Computed values

We ran harmonic transition-state theory on rev-vdW-DF2 on HCOOH* dissociating to HCO* + OH* on Ir(111) carrying 1.9 preadsorbed (Cp) per square nanometre (simulation cell of 1.61 nm² in the surface plane) (remark: this method missed its lab check on clean surfaces' barriers; the layer has a lower arrangement that the search missed) and found that its base-10 logarithm of the forward reaction rate constant in s⁻¹ at 200 °C is 8.7, its base-10 logarithm of the forward reaction rate constant in s⁻¹ at 300 °C is 9.2, its base-10 logarithm of the forward reaction rate constant in s⁻¹ at 400 °C is 9.5 and its log10(k<sub>rev</sub>/s⁻¹) at 300 °C, per site at unit coverages is 9.1. When a strontium–carbon defect pair (Sr<sub>Hf</sub>–C<sub>O</sub>) in monoclinic HfO<sub>2</sub> (charge -1, spin 1/2, on the O site with 3 Hf at a mean 2.08 Å, about C1 symmetry, nucleus: Hf with 7 O at 2.04 to 2.23 Å, 3.11 Å from the atom with the most spin) is calculated with DD-PBE0 on HSE06 geometries, the ∫(ρ↑ − ρ↓) dV over the atom's Voronoi cell is 0.010 electrons. When a cluster of 4 Zn atoms on graphene (minimum-energy piled-up or vertical arrangement) is calculated with r²SCAN+rVV10, the shortest Zn-Zn distance in the cluster is 2.58 angstrom, the minimum distance to surface C atoms is 3.64 angstrom, the Bader net charge on the supported cluster (positive = electron-deficient) is 0.05 e, the net Hirshfeld spin moment of the cluster is 0.0 Bohr magnetons and the cluster adhesion energy referenced to the unrelaxed gas-phase cluster in its supported shape (positive means bound) is 0.42 eV. When the reaction Rh(hfac)(CO)2* → Rh(hfac)(CO)* + CO* on Rh(111) precovered with 0.6 hfac per nm² (1.57 nm² cell, hfac: hexafluoroacetylacetonate) is calculated with harmonic transition-state theory on rev-vdW-DF2 (remark: this method missed its lab check on clean surfaces' barriers; may be too fast, as any rise to the separated fragments isn't counted), the base-10 logarithm of the forward reaction rate constant in s⁻¹ at 200 °C is 9.0, the base-10 logarithm of the forward reaction rate constant in s⁻¹ at 300 °C is 9.8, the base-10 logarithm of the forward reaction rate constant in s⁻¹ at 400 °C is 10.4 and the log₁₀ of the reaction probability per gas-surface collision at 300 °C, without blocking by the layer is 0.0. We ran DD-RSH-CAM on a cobalt-on-aluminum substitution (Co<sub>Al</sub>) in Ga<sub>3</sub>AlP<sub>4</sub> in P-43m, No. 215 (alloy with an ordered atomic arrangement) (remark: this method missed its lab check on levels) and found that its 300 K emission peak width (FWHM) for capture of a CBM electron by the 0 charge state is 0.21 eV. When a technetium-on-silicon substitution (Tc<sub>Si</sub>) in low quartz (SiO<sub>2</sub>) (charge -1, spin 2, about C2 symmetry, nucleus: Si with 4 O at 1.58 to 1.63 Å, 3.19 Å from the atom with the most spin, mean of 2 alike) is calculated with PBEsol on HSE06 geometries, the ∫(ρ↑ − ρ↓) dV over the atom's Voronoi cell is 0.015 electrons. We ran LAK on r²SCAN geometries on an H on metal at an O vacancy holding one H (charge +1) in a-InZnO (In:Zn = 5:1) (remark: such values missed their lab check, which had only other elements; a learned potential made the glass; some sites include a lasting rearrangement of the glass) and found that its site-averaged ²H quadrupolar coupling magnitude abs(C_Q) over 4 sites bonded to 1 In and 1 Zn is 0.060 MHz. We ran B3LYP-D4/C-PCM on the fourth transition state in the aqueous oxidation of the Ge-Si bond of Ge(OH)3-SiH3 (a cluster model of SiGe) by H2O2 with HF (3 further explicit waters, etchant at 1 mol/L, its parts already together, multistep oxidation; at this point: Ge-O forms, O-O breaks and 2 H transfers) and found that its interatomic distance r(Ge-Si) for the bond to the departing group is 4.818 angstrom, its absolute value of the imaginary frequency is 491 cm^-1, its length of the forming Ge–O bond is 2.319 angstrom and its bond angle between the attacking and departing groups is 51 °. When the reaction TiCl<sub>4</sub>* + Al* -> TiCl<sub>3</sub>* + AlCl* on aluminum-terminated Al<sub>3</sub>Ti(110) precovered with 17.1 Al/nm² (simulation cell of 1.4 nm² in the surface plane) is calculated with harmonic transition-state theory on r²SCAN+rVV10//rev-vdW-DF2 (remark: the same calculation in rev-vdW-DF2 missed its lab check on clean surfaces' barriers; includes a transfer of charge that depends on the cell, and is probably overstated; the surface itself rearranges; the layer rearranges into a higher form than its reference, and a lower one may exist; the path may rise further; only an estimate, as no saddle converged; may be too fast, as any rise to the separated fragments isn't counted), the log10(k<sub>f</sub>/s⁻¹) at 200 °C, per site at unit coverages is 11.7, the log10(k<sub>f</sub>/s⁻¹) at 300 °C, per site at unit coverages is 11.8 and the log10(k<sub>f</sub>/s⁻¹) at 400 °C, per site at unit coverages is 11.9. We ran rev-vdW-DF2 on the reaction Ru(CH3)Cp(CO)2* → Ru(CH3)(CO)2* + (Cp)* on Ru(0001) precovered with 10.1 H per nm² (1.59 nm² cell) (remark: this method missed its lab check on clean surfaces' barriers; the search may have missed a lower arrangement of the layer; DFT didn't follow the whole path) and found that its reaction barrier measured from the adsorbed reactant is 0.76 eV and its E<sub>TS</sub> − E(gas-phase reactant) is -1.74 eV. We ran ωB97M-V/SMD//B3LYP-D4 on the aqueous cleavage of the Si-O bond of SiF-O at a corner of the prism Si6O9, on the edge between its two triangles, whose other corners bear H (a cluster model of SiO2) by HF2⁻ (3 further explicit waters, etchant at 1 mol/L, associative path) (remark: this method missed its lab check) and found that its electronic energy ΔE of the prereaction complex referenced to the free reactants is -30.0 kJ/mol, its E<sub>el</sub>(TS1, Si-F formation) − E<sub>el</sub>(separated reactants) is -28.6 kJ/mol, its first-intermediate (adduct) electronic energy relative to the free reactants is -57.9 kJ/mol, its E<sub>el</sub>(TS2) − E<sub>el</sub>(separated reactants) for Si-F bond formation and H transfer is -46.3 kJ/mol, its electronic energy of the second intermediate (adduct) relative to the isolated reactants is -64.2 kJ/mol and its electronic energy of the third saddle point (H transfer) relative to the separated-reactant limit is -62.4 kJ/mol. We ran HISS on an In vacancy near the heterointerface of In<sub>0.5</sub>Ga<sub>0.5</sub>As grown pseudomorphically on InP(001) (at a depth of 0.8 Å in the InP from interface 1, with 2 As + 2 P as nearest neighbors) (remark: one site in one model; a metastable level in HSE06; the defect moves or rebonds away from this site; a broken-symmetry spin state; the same calculation in HSE06 missed its lab check) and found that its trap energy E<sub>T</sub> − E<sub>V</sub> for the 0/-1 transition, with respect to the In<sub>0.5</sub>Ga<sub>0.5</sub>As valence band is 0.51 eV. We ran r²SCAN on HSE06 geometries on W on Hf's site in HfZrO4 in Pc (polar orthorhombic phase, Hf and Zr in alternate (001) planes, charge -2, spin 1, about C1 symmetry, nucleus: Zr with 7 O at 2.06 to 2.33 Å and 1 W at 2.87 Å, 2.87 Å from the atom with the most spin) (remark: hardly checked against measurements for such a metal; this charge is never the stable one; the isotropic part lacks core polarization; in a test radical the isotropic part was over 25% off the all-electron value) and found that its ⁹¹Zr dipolar hyperfine term T (A∥ = a<sub>iso</sub> + 2T) is 1.36 MHz. We ran HSE on a niobium–germanium defect pair (Nb<sub>Zr</sub>–Ge<sub>Zr</sub>) in monoclinic ZrO<sub>2</sub> (charge 0, spin 1/2, about C1 symmetry, nucleus: Zr with 7 O at 2.05 to 2.28 Å, 3.65 Å from the atom with the most spin) (remark: hardly checked against measurements for such a metal; this charge is never the stable one; the isotropic part lacks core polarization) and found that its ⁹¹Zr dipolar hyperfine term T (A∥ = a<sub>iso</sub> + 2T) is -1.44 MHz. When an ordered monolayer of the thiol C18H38S (R-SH → RS* + H*, R = octadecyl, H* on a surface anion) on clean (100) facet of MgO (surface density 3.79 molecules per nm², 1 in each cell) is calculated with r²SCAN+rVV10 on rev-vdW-DF2 geometries (remark: this kind of calculation missed its lab check; such changes were mostly too negative; protons moved, so the layer isn't quite the equation's product), the Φ<sub>coated</sub> − Φ<sub>uncoated</sub> (step in E<sub>vac</sub> at zero band bending) is -1.02 eV. When the reaction Ni(acac)* → Ni* + acac* on Al-terminated NiAl(100) (acac: acetylacetonate) is calculated with r²SCAN+rVV10//rev-vdW-DF2 (remark: the same calculation in rev-vdW-DF2 missed its lab check; the saddle is mainly another motion than the bond's breaking), the reaction barrier measured from the adsorbed reactant is 0.27 eV. We ran r²SCAN ΔSCF on r²SCAN+rVV10 geometries on a Ti atom (in C4H12N2Ti; bonded to 2 N, and to 2 Mo of the surface) of the adsorbed product of the step Ti(NMe2)3* → Ti(NMe2)2* + NMe2* (earlier: Ti(NMe2)4 dissociates at its bond to NMe2) on pristine Mo(110) (surface coverage 0.89 nm⁻²) (remark: its lab check passed, but had no case like this; its calibration, in a metal, may not carry over; the product may have lower forms; less sure for a transition metal in a compound) and found that its Ti 2p3/2 binding energy (referenced to the Fermi level, calibrated to one measured line) is 453.76 eV. When Bi on N's site at the intrinsic stacking fault on (111) in AlN in F-43m (charge 0) is calculated with r²SCAN (VASP), the Bader charge of Bi at the site nearest the fault plane is -2.1 e, the minimum Bi–Al separation for the site nearest the fault plane is 2.378 angstrom, the off-center displacement of Bi at the site closest to the fault plane is 0.04 angstrom, the Bader charge of Bi far from the fault is -2.0 e, the d<sub>min</sub>(Bi–Al) far from the fault is 2.372 angstrom and the off-center displacement of Bi far from the fault is 0.02 angstrom. We ran rev-vdW-DF2//r²SCAN+rVV10 on the reaction Zr* + 4 F* + en(g) → Zr vacancy + ZrF4(en)(g) (en = ethylenediamine) at a top Zr atom (originally bonded to 6 F) on β-ZrF<sub>4</sub>(100) slab (lateral cell area of 1.54 nm²) (remark: not checked against measurements) and found that its ΔE<sub>rxn</sub> per atom removed (overall reaction) is 0.88 eV. We ran HSE06-D3(BJ)//r²SCAN+rVV10 on the reaction O-H* + AlMe3 → O-AlMe2* + CH4 (first ligand exchange) on amorphous Al<sub>2</sub>O<sub>3</sub> with 7.2 OH/nm² (1.11 nm² slab cell) (remark: not checked against measurements; one patch of a glass that a learned potential made) and found that its E<sub>ads</sub> before reaction (negative = bound) is -1.87 eV, its reaction energy from separated reactants to separated products is -3.34 eV, its E<sub>rxn</sub> with the gaseous product still adsorbed, relative to the separated reactants is -3.57 eV and its E<sub>des</sub> (product) is 0.23 eV. When a Ga atom (with a share of the trapped electrons; neighbours O at 1.90, 1.91 and 1.93 Å; nearest metal In at 2.68 Å; 3.85 Å from the defect) at interstitial H (charge -1; as a hydroxyl; nearest metals Ga at 2.5 Å, In at 2.7 Å, In at 2.8 Å, In at 3.2 Å and Ga at 3.2 Å) in amorphous In-Ga-Zn oxide (In:Ga:Zn = 1:4:1) is calculated with LAK ΔSCF on r²SCAN geometries (remark: not checked against measurements; a learned potential made the glass; metals trap two of the electrons, and in HSE06 such forms are almost never as stable as charge +1; without the cell's charged background, about 0.2 eV higher per unit of positive charge), the Ga 2p core-level binding energy shift relative to the Ga average in the defect-free film is -1.18 eV. When a shorted capacitor of polar (Pca21) Hf0.5Zr0.5O2 (001) between Si-ended CoSi2(001) electrodes (8 cation planes thick, ordered alloy, fluorite-type CoSi2 strained to fit the film, abrupt single-domain model, polarization counted from cubic fluorite, with 1/2 O added for each outermost cation at its top interface, at the top electrode) is calculated with TASK on r²SCAN+rVV10 geometries (remark: the same calculation in r2SCAN+rVV10 missed its lab check; the electrode is strained by up to 5.1%; includes any change in the interface's bonding), the n-type Schottky barrier for P away from the electrode relative to P toward it is 1.70 eV. When a niobium-on-gallium substitution (Nb<sub>Ga</sub>) in α-GaN (charge 0, spin 1, about C3v symmetry, nucleus: N with 3 Ga at 1.93 Å and 1 Nb at 2.16 Å, 2.16 Å from the atom with the most spin) is calculated with HSE, the isotropic part of the nitrogen-14 hyperfine tensor is -3.22 MHz, the nitrogen-14 anisotropic hyperfine parameter (A∥ − a)/2 is -0.70 MHz, the e²Qq/h (¹⁴N) is -1.02 MHz, the EFG asymmetry (V<sub>xx</sub> − V<sub>yy</sub>)/V<sub>zz</sub> is 0.00, the ∫(ρ↑ − ρ↓) dV over the atom's Voronoi cell is 0.072 electrons and the PAW-sphere s spin population of the atom is -0.002 electrons. When a Ga atom (bonded to 5 O; 3.86 Å from the defect) at interstitial H (charge -1; as H on metal; nearest metals Zn at 1.7 Å, Ga at 1.7 Å, Ga at 3.2 Å, Ga at 3.3 Å and Ga at 3.4 Å) in a-GaZnO (Ga:Zn = 2:1) is calculated with HSE06 on r²SCAN geometries (remark: such values missed their lab check; a learned potential made the glass; usually not the lowest form at this charge; includes a lasting rearrangement of the glass), the gallium-71 quadrupolar coupling C_Q is -12.3 MHz. We ran r²SCAN+rVV10 on the reaction GeH3C4H9(g) → GeH2C4H9* + H* (dissociative adsorption) at neighbouring atoms of two dimers in one row (bare Si and bare Si) on (001)-oriented silicon with a clean 2×1 surface (periodic cell with a 2.36 nm² cross section) (remark: not checked against measurements) and found that its adsorption energy E<sub>ads</sub> of the reactant (negative = exothermic) is -0.84 eV. We ran RPBE on r²SCAN geometries on Ga on W's site in amorphous Ru46W28N26 (mean over sites) (remark: not checked against measurements; a learned potential made the glass; only 1 site gave a value; sites were chosen for an easy hop of the host's atom) and found that its solute–vacancy binding energy for an adjacent W vacancy (positive = attraction) is -0.62 eV and its Q − Q<sub>self</sub> for the vacancy hop, with W as the self-diffusing atom (barrier difference less binding) is -0.17 eV. When a top Si atom (originally bonded to 3 N and 1 F) carrying 1 dmae (the surface has 1 F fewer; dmae = 2-dimethylaminoethoxide) on β-phase Si<sub>3</sub>N<sub>4</sub>(0001) with surface densities of 6.0 nm⁻² for fluorine and 6.0 nm⁻² for NH (lateral cell area of 1.50 nm²) is calculated with r²SCAN+rVV10, the Bader charge on Si is 3.25 e, the total ligand charge by Bader partitioning is -0.80 e, the outward displacement of the Si atom is 0.02 angstrom, the shortest bond length between the Si atom and the surface is 1.70 angstrom and the number of remaining Si–surface bonds is 3. We ran r²SCAN ΔSCF on HSE06 geometries on a Si atom (bonded to 3 O at 1.61 to 1.63 Å and 1 Si at 2.38 Å; 1.3 Å from the defect's centre; 2.3 Å into the amorphous SiO2 from the SiO2/HfO2 interface nearest the channel's upper face) at an O vacancy (charge 0; 2.1 Å into the amorphous SiO2 from the SiO2/HfO2 interface nearest the channel's upper face) in a stack of Si(001)/SiO<sub>2</sub>/HfO<sub>2</sub> stack (remark: atoms' shifts narrowly missed their lab check; one small model of the interface; the frozen core made Si's shifts 12% too large in test molecules) and found that its Si 2p core-level shift relative to the same atom in the defect-free structure is -0.64 eV. We ran HSE06 (partly with r²SCAN force constants) + T-matrix and Boltzmann transport on a rhodium-on-zinc substitution (Rh<sub>Zn</sub>) in zincite (ZnO) (defect conc. 1E20/cm³, zero charge, 3 unpaired e⁻, directional avg.) (remark: the same calculation in r2SCAN missed its lab check; leaves out scattering by the defect's spin or reorientation) and found that its κ<sub>lat</sub> at 300 K with the defects modeled as pure mass disorder is 48.9 W/m·K and its κ<sub>L</sub> (300 K, defect IFC perturbation only) is 42.4 W/m·K. When a C atom (bonded to 2 H, N and C; one of 4 alike) of intact adsorbed Zr(NEtMe)4 on clean CoSi<sub>2</sub>(111) with the surface stacking sequence Si/Co/Si (surface coverage 0.91 nm⁻²) is calculated with r²SCAN ΔSCF on r²SCAN+rVV10 geometries (remark: not checked against measurements), the core-level C 1s binding-energy shift (relative to C bonded to 2 H, N and C in gaseous Zr(NEtMe)4, after adding the adsorbate-free surface's work function) is 0.16 eV. When (100) cleavage through a layer of substitutional Si on Ti sites in TiN in Fm-3m, No. 225 (1 Si per 4 primitive 2D cells (2.79 nm⁻²), neutral cell, cleavage plane between layers 2.12 Å apart, both faces expose Ti and N) is calculated with PBEsol on rescaled r²SCAN geometries (remark: not checked against measurements), the change in relaxed work of separation per Si atom (bulk-to-surface segregation energy, negative if embrittling) is 0.10 eV, the relaxed (W<sub>sep</sub> − W<sub>sep</sub>,pure)/W<sub>sep</sub>,pure is 1.6 % and the relaxed work of separation W<sub>sep</sub> (both surfaces combined) is 3.03 J/m². When the reaction Ni(CH3CH(CH3)NCHCHNC(CH3)CH3)(iPr-dad)* → Ni(iPr-dad)* + CH3CH(CH3)NCHCHNC(CH3)CH3* on Ni/Si-terminated NiSi(010) (axes b < a < c) (iPr-dad: 1,4-diisopropyl-1,4-diazabutadiene) is calculated with harmonic transition-state theory on rev-vdW-DF2 (remark: this method missed its lab check on barriers), the base-10 logarithm of the forward reaction rate constant in s⁻¹ at 200 °C is 10.7, the base-10 logarithm of the forward reaction rate constant in s⁻¹ at 300 °C is 11.1 and the base-10 logarithm of the forward reaction rate constant in s⁻¹ at 400 °C is 11.4.